formula & symmetry & case & theory & remark & result \\
\hline
dinickel silicide & - & (100) film, film thickness ~8 Å & SCAN+rVV10 & - & density of states within about 0.2 eV of the Fermi energy 0.347 states/eV per atom \\
TlCrOsO6 & P312, trigonal & - & PBEsol & doubtful: the moment doesn't fit the electron count, so bands are partly filled on this k-mesh & maximum local spin moment 1.719 Bohr magnetons \\
BaAgZn2 & R3m, rhombohedral & - & LDA & - & density of states within about 0.2 eV of the Fermi energy 0.593 states/eV per atom; mean carrier speed at the Fermi energy 5.460 10⁵ m/s \\
CsEuS2 & R-3m & - & HSE06 & - & net spin moment 1.50 μB per atom \\